Computed values

PBE run on enargite-type Cu3PS4, Cu_P⁰ center, cell size N_atoms = 32 finished: average outward relaxation of the first-neighbor shell around the defect = 0.123 Å, greatest distance moved by any host atom = 0.132 Å
PBEsol run on Ga3Al5N3As5 (space group Cm), neutral Ga vacancy (next to 2 As and 2 N), 32-atom cell finished: average outward relaxation of the first-neighbor shell around the defect = -0.120 Å, greatest distance moved by any host atom = 1.004 Å